We ran hybrid DFT (HSE06) on the (V_N + Li_Al) complex in wurtzite AlN (P63mc) (charge 0, spin 1/2, about Cs symmetry, nucleus: N with 4 Al at 1.85 to 1.91 Å, 1.85 Å from the atom with the most spin, mean of 2 alike, the higher in isotropic coupling's size of 2 such) and found that its net p spin on the atom (in its PAW sphere) is 0.019 electrons. We ran hybrid DFT (HSE06) on the (H_i + Y_Zr) complex in ordered Hf0.5Zr0.5O2 (Pc) (polar orthorhombic phase, Hf and Zr in alternate (001) planes, charge +1, spin 1/2, about C1 symmetry, nucleus: O with 2 Hf at 2.10 to 2.15 Å, 1 O at 2.34 Å and 1 Y at 2.40 Å, with the most spin) (remark: a lower, rearranged state exists) and found that its net p spin on the atom (in its PAW sphere) is 0.509 electrons. We ran hybrid DFT (HSE06) on the (Sc_Hf + Al_Hf) complex in HfO2 (Pca21) (charge -1, spin 1/2, about C1 symmetry, nucleus: O with 1 Al at 1.99 Å and 2 Hf at 2.05 to 2.17 Å, 2.32 Å from the atom with the most spin) (remark: this charge is never the stable one; the electron may be partly the host's own) and found that its net p spin on the atom (in its PAW sphere) is 0.164 electrons. When Ni_Ti in anatase (TiO2) (charge +2, spin 1, about C2 symmetry, nucleus: O with 1 Ni at 1.84 Å and 2 Ti at 2.16 to 2.37 Å, with the most spin, mean of 2 alike) is calculated with hybrid DFT (HSE06) (remark: a lower, rearranged state exists), the net p spin on the atom (in its PAW sphere) is 0.748 electrons. We ran hybrid DFT (HSE06) on the (P_Si + Al_Si) complex in sinoite (Si2N2O) (charge -1, spin 1/2, about C1 symmetry, nucleus: N with 1 P at 1.71 Å and 2 Si at 1.73 to 1.74 Å, 1.71 Å from the atom with the most spin) (remark: this charge is never the stable one) and found that its net p spin on the atom (in its PAW sphere) is 0.013 electrons. We ran hybrid DFT (HSE06) on Ge on Al's site next to interstitial O in α-Al2O3 (R-3c) (charge 0, spin 1/2, about C1 symmetry, nucleus: O with 1 Ge at 1.84 Å, 1 O at 1.85 Å and 2 Al at 1.90 to 2.02 Å, part of the defect, 1.85 Å from the atom with the most spin) (remark: this charge is never the stable one) and found that its net p spin on the atom (in its PAW sphere) is 0.383 electrons. We ran hybrid DFT (HSE06) on C on Si's site next to Ge on Si's site in beta-Si3N4 (P63/m) (charge +1, spin 1/2, about C1 symmetry, nucleus: N with 3 Si at 1.74 to 1.75 Å, 2.79 Å from the atom with the most spin) and found that its net p spin on the atom (in its PAW sphere) is 0.045 electrons. We ran hybrid DFT (HSE06) on the (Be_C + Al_C) complex in C (Fd-3m) (charge +1, spin 1, about C3v symmetry, nucleus: Be with 6 C at 1.66 to 1.85 Å and 1 Al at 1.94 Å, part of the defect, 3.46 Å from the atom with the most spin) and found that its net p spin on the atom (in its PAW sphere) is 0.015 electrons. When Al on Sn's site next to Zn on Sn's site in rutile SnO2 (P42/mnm) (charge -2, spin 1/2, about Cs symmetry, nucleus: O with 1 Al at 1.96 Å and 2 Sn at 2.05 to 2.06 Å, 2.69 Å from the atom with the most spin, mean of 2 alike) is calculated with hybrid DFT (HSE06), the net p spin on the atom (in its PAW sphere) is 0.018 electrons. When B on Mg's site next to B on Mg's site in MgO (Fm-3m) (charge +1, spin 1/2, about C2 symmetry, nucleus: O with 1 B at 1.43 Å and 4 Mg at 2.01 to 2.41 Å, 1.43 Å from the atom with the most spin, mean of 2 alike) is calculated with hybrid DFT (HSE06) (remark: this charge is never the stable one), the net p spin on the atom (in its PAW sphere) is 0.051 electrons. When Y on Hf's site next to interstitial H in HfSiO4 (I41/amd) (charge +1, spin 1/2, about C1 symmetry, nucleus: O with 1 Si at 1.68 Å, 1 Hf at 2.18 Å and 1 Y at 2.63 Å, with the most spin) is calculated with hybrid DFT (HSE06), the net p spin on the atom (in its PAW sphere) is 0.490 electrons. When Au_Zr in monoclinic ZrO2 (charge -2, spin 1/2, about C1 symmetry, nucleus: O with 2 Zr at 2.00 to 2.09 Å and 1 Au at 2.08 Å, 2.08 Å from the atom with the most spin) is calculated with hybrid DFT (HSE06), the net p spin on the atom (in its PAW sphere) is 0.090 electrons. We ran hybrid DFT (HSE06) on Cr on B's site in BN (F-43m) (charge -1, spin 2, about Cs symmetry, nucleus: N with 3 B at 1.50 to 1.51 Å and 1 Cr at 1.84 Å, 1.84 Å from the atom with the most spin) and found that its net p spin on the atom (in its PAW sphere) is -0.024 electrons. When Ag on Zn's site next to N on O's site in wurtzite ZnO (P63mc) (charge +1, spin 1/2, about Cs symmetry, nucleus: O with 1 N at 1.27 Å and 2 Zn at 2.10 Å, 1.27 Å from the atom with the most spin) is calculated with hybrid DFT (HSE06) (remark: this charge is never the stable one; the ground state is unsure), the net p spin on the atom (in its PAW sphere) is 0.302 electrons. When Sn_La in A-La2O3 (charge 0, spin 1/2, about C3v symmetry, nucleus: O with 5 La at 2.42 to 2.83 Å, 3.21 Å from the atom with the most spin, mean of 3 alike) is calculated with hybrid DFT (HSE06) (remark: this charge is never the stable one), the net p spin on the atom (in its PAW sphere) is 0.020 electrons. We ran hybrid DFT (HSE06) on the (Hf_Ga + Fe_Ga) complex in monoclinic Ga2O3 (charge +1, spin 5/2, on the Ga site with 6 O at a mean 2.00 Å and the Ga site with 6 O at a mean 2.00 Å, about C1 symmetry, nucleus: O with 1 Ga at 1.85 Å, 1 Fe at 2.01 Å and 1 Hf at 2.01 Å, 2.01 Å from the atom with the most spin) and found that its net p spin on the atom (in its PAW sphere) is 0.079 electrons. We ran hybrid DFT (HSE06) on the (Y_Zr + Y_Zr) complex in ZrSiO4 (I41/amd) (charge -1, spin 1/2, about Cs symmetry, nucleus: O with 1 Si at 1.62 Å, 1 Zr at 2.11 Å and 1 Y at 2.39 Å, 2.85 Å from the atom with the most spin, mean of 2 alike) and found that its net p spin on the atom (in its PAW sphere) is 0.021 electrons. When B on Si's site next to S on O's site in alpha-quartz SiO2 (P3221) (charge +2, spin 1/2, about C1 symmetry, nucleus: O with 1 B at 1.33 Å and 1 Si at 1.65 Å, 2.96 Å from the atom with the most spin) is calculated with hybrid DFT (HSE06), the net p spin on the atom (in its PAW sphere) is 0.012 electrons. We ran hybrid DFT (HSE06) on the (N_O + Ga_In) complex in cubic In2O3 (charge +2, spin 1/2, on the In site with 6 O at a mean 2.19 Å, about C1 symmetry, nucleus: O with 1 N at 1.36 Å and 2 In at 2.26 to 2.34 Å, 1.36 Å from the atom with the most spin) and found that its net p spin on the atom (in its PAW sphere) is 0.168 electrons.